DFT results

| Compound | System | Theory | Remark | Ionisation energy [eV] |
|---|---|---|---|---|
| ZrSe2 | sheet | HSE06@PBE | - | 5.94 |
| GaOCl (gallium oxide chloride) | free-standing 2D crystal | RPBE | - | 8.04 |
| Se3 Te1 W2 | free-standing 2D crystal | PBE+SOC | doubtful | 4.91 |
| Ga4 S1 Se3 | free-standing 2D crystal | DFT-PBEsol | doubtful | 5.88 |